First-principles data

We ran r²SCAN + Boltzmann transport with a constant mean free path on Rh2Al9 (P2_1/c, #14) (r2SCAN structure, axes a < b < c) (remark: not checked against measurements) and found that its transverse orbital magnetoresistance ratio averaged over three axes for field times mean free path of 100 T nm is 3.8 %, its transverse orbital magnetoresistance ratio averaged over three axes for field times mean free path of 1000 T nm is 72 %, its orbital contribution to the longitudinal magnetoresistance at Bλ = 100 T nm, averaged over x, y and z is 2.4 % and its orbital contribution to the longitudinal magnetoresistance at Bλ = 1000 T nm, averaged over x, y and z is 37 %.
When Ca5Ir (Pnma, #62) (r2SCAN structure, axes c < a < b) is calculated with LAK + Boltzmann transport with a constant mean free path (remark: not checked against measurements), the transverse orbital magnetoresistance ratio averaged over three axes for field times mean free path of 100 T nm is 7.0 %, the transverse orbital magnetoresistance ratio averaged over three axes for field times mean free path of 1000 T nm is 110 %, the orbital contribution to the longitudinal magnetoresistance at Bλ = 100 T nm, averaged over x, y and z is 4.5 % and the orbital contribution to the longitudinal magnetoresistance at Bλ = 1000 T nm, averaged over x, y and z is 49 %.
We ran r²SCAN + Boltzmann transport with a constant mean free path on Ca2Pt2Ge (C2/c, #15) (r2SCAN structure, axes b < c < a) (remark: not checked against measurements) and found that its transverse orbital magnetoresistance ratio averaged over three axes for field times mean free path of 100 T nm is 2.0 %, its transverse orbital magnetoresistance ratio averaged over three axes for field times mean free path of 1000 T nm is 53 %, its orbital contribution to the longitudinal magnetoresistance at Bλ = 100 T nm, averaged over x, y and z is 1.2 % and its orbital contribution to the longitudinal magnetoresistance at Bλ = 1000 T nm, averaged over x, y and z is 32 %.
When TiBe (Pm-3m, #221) (r2SCAN structure) is calculated with r²SCAN + Boltzmann transport with a constant mean free path (remark: not checked against measurements), the transverse orbital magnetoresistance ratio averaged over three axes for field times mean free path of 100 T nm is 1.7 %, the transverse orbital magnetoresistance ratio averaged over three axes for field times mean free path of 1000 T nm is 82 %, the orbital contribution to the longitudinal magnetoresistance at Bλ = 100 T nm, averaged over x, y and z is 1.1 % and the orbital contribution to the longitudinal magnetoresistance at Bλ = 1000 T nm, averaged over x, y and z is 23 %.
We ran PBEsol + Boltzmann transport with a constant mean free path on LuPtSi (Pnma, #62) (r2SCAN structure, axes b < a < c) (remark: not checked against measurements) and found that its transverse orbital magnetoresistance ratio averaged over three axes for field times mean free path of 100 T nm is 2.4 %, its transverse orbital magnetoresistance ratio averaged over three axes for field times mean free path of 1000 T nm is 52 %, its orbital contribution to the longitudinal magnetoresistance at Bλ = 100 T nm, averaged over x, y and z is 1.5 % and its orbital contribution to the longitudinal magnetoresistance at Bλ = 1000 T nm, averaged over x, y and z is 27 %.
We ran HSE06 + Boltzmann transport with a constant mean free path on KNa2 (P63/mmc) (r2SCAN structure) (remark: not checked against measurements; a lower, magnetic state may exist) and found that its transverse orbital magnetoresistance ratio averaged over three axes for field times mean free path of 100 T nm is 4.7 %, its transverse orbital magnetoresistance ratio averaged over three axes for field times mean free path of 1000 T nm is 91 %, its orbital contribution to the longitudinal magnetoresistance at Bλ = 100 T nm, averaged over x, y and z is 2.4 % and its orbital contribution to the longitudinal magnetoresistance at Bλ = 1000 T nm, averaged over x, y and z is 33 %.
When SrAu2Ge2 (I4/mmm, #139) (r2SCAN structure) is calculated with LAK + Boltzmann transport with a constant mean free path (remark: not checked against measurements), the transverse orbital magnetoresistance ratio averaged over three axes for field times mean free path of 100 T nm is 1.1 %, the transverse orbital magnetoresistance ratio averaged over three axes for field times mean free path of 1000 T nm is 27 %, the orbital contribution to the longitudinal magnetoresistance at Bλ = 100 T nm, averaged over x, y and z is 0.27 % and the orbital contribution to the longitudinal magnetoresistance at Bλ = 1000 T nm, averaged over x, y and z is 7.8 %.
When θ-Ni2Si (P63/mmc) (r2SCAN structure) is calculated with PBEsol + Boltzmann transport with a constant mean free path (remark: not checked against measurements; the lattice has imaginary phonons at 295 K in one or more functionals), the transverse orbital magnetoresistance ratio averaged over three axes for field times mean free path of 100 T nm is 0.70 %, the transverse orbital magnetoresistance ratio averaged over three axes for field times mean free path of 1000 T nm is 19 %, the orbital contribution to the longitudinal magnetoresistance at Bλ = 100 T nm, averaged over x, y and z is 0.39 % and the orbital contribution to the longitudinal magnetoresistance at Bλ = 1000 T nm, averaged over x, y and z is 10 %.
When LuNiBC (P4/nmm, #129) (r2SCAN structure) is calculated with PBEsol + Boltzmann transport with a constant mean free path (remark: not checked against measurements), the transverse orbital magnetoresistance ratio averaged over three axes for field times mean free path of 100 T nm is 0.71 %, the transverse orbital magnetoresistance ratio averaged over three axes for field times mean free path of 1000 T nm is 21 %, the orbital contribution to the longitudinal magnetoresistance at Bλ = 100 T nm, averaged over x, y and z is 0.15 % and the orbital contribution to the longitudinal magnetoresistance at Bλ = 1000 T nm, averaged over x, y and z is 3.1 %.
When LuCuSn (P6_3/mmc, #194) (r2SCAN structure) is calculated with PBEsol + Boltzmann transport with a constant mean free path (remark: not checked against measurements), the transverse orbital magnetoresistance ratio averaged over three axes for field times mean free path of 100 T nm is 1.4 %, the transverse orbital magnetoresistance ratio averaged over three axes for field times mean free path of 1000 T nm is 45 %, the orbital contribution to the longitudinal magnetoresistance at Bλ = 100 T nm, averaged over x, y and z is 0.34 % and the orbital contribution to the longitudinal magnetoresistance at Bλ = 1000 T nm, averaged over x, y and z is 7.1 %.
When Mg2Ni3Si Laves phase (r2SCAN structure) is calculated with PBEsol + Boltzmann transport with a constant mean free path (remark: not checked against measurements), the transverse orbital magnetoresistance ratio averaged over three axes for field times mean free path of 100 T nm is 2.6 %, the transverse orbital magnetoresistance ratio averaged over three axes for field times mean free path of 1000 T nm is 76 %, the orbital contribution to the longitudinal magnetoresistance at Bλ = 100 T nm, averaged over x, y and z is 1.4 % and the orbital contribution to the longitudinal magnetoresistance at Bλ = 1000 T nm, averaged over x, y and z is 35 %.
When cuprous phosphide (Cu3P) (P-3m1, #164) (r2SCAN structure) is calculated with HSE06 + Boltzmann transport with a constant mean free path (remark: not checked against measurements; the lattice has imaginary phonons at 295 K in one or more functionals), the transverse orbital magnetoresistance ratio averaged over three axes for field times mean free path of 100 T nm is 1.0 %, the transverse orbital magnetoresistance ratio averaged over three axes for field times mean free path of 1000 T nm is 34 %, the orbital contribution to the longitudinal magnetoresistance at Bλ = 100 T nm, averaged over x, y and z is 0.37 % and the orbital contribution to the longitudinal magnetoresistance at Bλ = 1000 T nm, averaged over x, y and z is 13 %.
When Ta5Sb4 (I4/m, #87) (r2SCAN structure) is calculated with PBEsol + Boltzmann transport with a constant mean free path (remark: not checked against measurements), the transverse orbital magnetoresistance ratio averaged over three axes for field times mean free path of 100 T nm is 2.9 %, the transverse orbital magnetoresistance ratio averaged over three axes for field times mean free path of 1000 T nm is 82 %, the orbital contribution to the longitudinal magnetoresistance at Bλ = 100 T nm, averaged over x, y and z is 2.3 % and the orbital contribution to the longitudinal magnetoresistance at Bλ = 1000 T nm, averaged over x, y and z is 54 %.
When Sc4Ir7Si6 (Im-3m, #229) (r2SCAN structure) is calculated with r²SCAN with spin–orbit coupling + Boltzmann transport with a constant mean free path (remark: not checked against measurements), the transverse orbital magnetoresistance ratio averaged over three axes for field times mean free path of 100 T nm is 0.45 %, the transverse orbital magnetoresistance ratio averaged over three axes for field times mean free path of 1000 T nm is 20 %, the orbital contribution to the longitudinal magnetoresistance at Bλ = 100 T nm, averaged over x, y and z is 0.33 % and the orbital contribution to the longitudinal magnetoresistance at Bλ = 1000 T nm, averaged over x, y and z is 13 %.
We ran LAK + Boltzmann transport with a constant mean free path on LuOs2Si2 (I4/mmm, #139) (r2SCAN structure) (remark: not checked against measurements) and found that its transverse orbital magnetoresistance ratio averaged over three axes for field times mean free path of 100 T nm is 0.71 %, its transverse orbital magnetoresistance ratio averaged over three axes for field times mean free path of 1000 T nm is 21 %, its orbital contribution to the longitudinal magnetoresistance at Bλ = 100 T nm, averaged over x, y and z is 0.30 % and its orbital contribution to the longitudinal magnetoresistance at Bλ = 1000 T nm, averaged over x, y and z is 8.9 %.
When Ni2NbSn (Fm-3m, #225) (r2SCAN structure) is calculated with r²SCAN with spin–orbit coupling + Boltzmann transport with a constant mean free path (remark: not checked against measurements; the lattice has imaginary phonons at 295 K in one or more functionals), the transverse orbital magnetoresistance ratio averaged over three axes for field times mean free path of 100 T nm is 0.27 %, the transverse orbital magnetoresistance ratio averaged over three axes for field times mean free path of 1000 T nm is 10 %, the orbital contribution to the longitudinal magnetoresistance at Bλ = 100 T nm, averaged over x, y and z is 0.25 % and the orbital contribution to the longitudinal magnetoresistance at Bλ = 1000 T nm, averaged over x, y and z is 10 %.